[MS-PBEl] AgGa2Al5 (space group Fmmm): density of states within about 0.2 eV of the Fermi energy = 0.322 states/eV per atom
[PET-OMat-S (machine-learned potential)] orthorhombic Ti6Nb2VZn3 intermetallic (space group Cmmm), +1.2% (001) biaxial strain: lowest zone-center optical phonon frequency (negative if imaginary) = 51.23 cm⁻¹
[DFT (PBEsol)] tetragonal barium copper phosphide BaCu2P2 (space group I4/mmm): a-axis lattice constant = 3.968 Å, c-axis lattice parameter = 11.69 Å, theoretical density = 5.889 g/cm3, mean distance to the closest neighbouring atom = 2.519 Å
[hybrid DFT (HSE06)] tetragonal Nb4Mn intermetallic (space group I4/m), +1% (001) biaxial strain: lowest zone-center optical phonon frequency (negative if imaginary) = 150.2 cm⁻¹
[optB88-vdW] SrCu2GaSn (space group Imm2): volume per atom = 21.5 Å³ per atom
[hybrid DFT (HSE06)] rhombohedral francium iron fluoride FrFeF6 (space group R-3m) (remark: doubtful: two programs disagree under PBEsol): calculated E_gap = 4.12 eV
[DFT (PBEsol)] triclinic BaK2HfSe3S (space group P1) (remark: doubtful): orientationally averaged effective hole mass (harmonic average) = 2.212 m_0
[hybrid DFT (HSE06)] orthorhombic PbS2 (lead disulfide) (space group Pnnm), in the PbSe2 lattice: calculated E_g^dir = 1.568 eV
[SCAN] L12 CrNi3 (space group Pm-3m): density of states within about 0.2 eV of the Fermi energy = 1.050 states/eV per atom, avg. Fermi velocity v_F = 2.052 10⁵ m/s, spin polarisation in the vicinity of the Fermi level = 70.69 %, maximum local spin moment = 2.794 μ_B
[HSE06+D3(BJ)] trigonal Zr2TaSe4Te2 (space group P3m1): volume per atom = 23.8 Å³ per atom
[hybrid DFT (HSE06)] YZrIn2 (space group Fm-3m) (remark: doubtful: the cell is unstable against strain in DFT): elastic stiffness constant C11 = 47.96 GPa, elastic stiffness constant C12 = 91.26 GPa, elastic stiffness constant C44 = 29.92 GPa
[DFT (r2SCAN)] orthorhombic In2GaAsBi2 (space group Imm2) (remark: without LO-TO splitting): highest phonon wavenumber at q = 0 (without LO–TO splitting) = 209 cm⁻¹
[MACE-MPA-0+D3(BJ) (machine-learned potential)] trigonal strontium magnesium oxide SrMg7O8 (space group P3m1): ΔH_f = -2.78 eV/atom
[DFT (r2SCAN)] orthorhombic Ti3MoW2Ge2Si (space group Amm2): density of states within about 0.4 eV of the Fermi energy = 0.704 states/eV per atom, largest normal-mode wavenumber at the simulation cell's Brillouin-zone center = 467.0 cm⁻¹, excess enthalpy over a mechanical mixture of P-62m Ti3Mo3Ge2Si and P-62m Ti3W3Ge2Si = -1.329 meV/atom
[DFT (r2SCAN)] Ti2SnGeO8 (space group Cmmm): volume per atom = 10.6 Å³ per atom
[SevenNet-0 (machine-learned potential)] orthorhombic TaW3 intermetallic (space group Immm): volume per atom = 16.6 Å³ per atom
[DFT (r2SCAN)] LaAuS2 (space group C2/m): ΔH_f = -1.56 eV/atom
[DFT (r2SCAN)] tetragonal Ti3AuZn2 intermetallic (space group P4mm) (remark: without LO-TO splitting): highest phonon wavenumber at q = 0 (without LO–TO splitting) = 295 cm⁻¹
[DFT (PBEsol)] Sn2GeSi5 (space group P3m1), +0.8% biaxial strain in the (0001) plane: strain energy per atom = 1.480 meV/atom, avg. in-plane stress (+ = tension) = 1.277 GPa
[LAK] trigonal Cd3HgS2Te2 (space group P3m1) (remark: doubtful: it includes the strain energy of another functional's geometry): ΔH_f = -0.54 eV/atom
[DFT (PBEsol)] Al2CO (space group I-42d): elastic stiffness constant C13 = 121.4 GPa, elastic stiffness constant C33 = 263.8 GPa, elastic stiffness constant C44 = 121.0 GPa, Poisson's ratio (Voigt–Reuss–Hill average) = 0.290
[DFT (r2SCAN)] rhombohedral strontium lanthanum bismuth oxide Sr2LaBiO6 (space group R-3): average electron effective mass = 0.69 m_0
[DFT (r2SCAN)] Al3Ni2 (space group Immm): volume per atom = 13.0 Å³ per atom
[DFT (r2SCAN)] trigonal potassium lithium palladium chloride KLiPdCl6 (space group P312), -1.6% (11-20) biaxial strain: lowest zone-center optical phonon frequency (negative if imaginary) = 44.79 cm⁻¹, relative permittivity ε_r (electronic contribution, averaged over directions) = 3.364, directionally averaged long-wavelength refractive index = 1.834
[PET-OMat-S (machine-learned potential)] tetragonal Pt5SiP (space group P4/mmm): volume per atom = 15.3 Å³ per atom
[AM05] orthorhombic Na2HgCl4 (disodium tetrachloromercurate) (space group Cmmm): average electron effective mass = 0.54 m_0
[DFT (r2SCAN)] Ag3AlGa2O6 (space group C2/m), +2% uniaxial strain along [001], other dimensions held (remark: without LO-TO splitting): highest phonon wavenumber at q = 0 (without LO–TO splitting) = 653 cm⁻¹
[hybrid DFT (HSE06)] tetragonal Sc3Co2Ga intermetallic (space group P4/mmm) (remark: doubtful; without LO-TO splitting): highest phonon wavenumber at q = 0 (without LO–TO splitting) = 264 cm⁻¹
[HISS] tetragonal calcium gold zinc germanide CaAuZn2Ge (space group I4mm): calculated E_gap = 0.00 eV
[BLYP] tetragonal yttrium silver oxide YAgO (space group P4/nmm): volume per atom = 19.6 Å³ per atom
[hybrid DFT (HSE06)] Cu2ZnSiS2Se2 (space group Fmm2), -1% biaxial strain in the (001) plane (remark: without LO-TO splitting): highest phonon wavenumber at q = 0 (without LO–TO splitting) = 483 cm⁻¹
[DFT (r2SCAN)] Y2AgGe (space group Amm2), on the lattice of Y2AgSi: density of states within about 0.2 eV of the Fermi energy = 0.574 states/eV per atom, avg. Fermi velocity v_F = 2.965 10⁵ m/s, direction-averaged Drude plasma frequency = 2.527 eV, orientationally averaged ρλ figure of merit = 31.15 10⁻¹⁶ Ω m²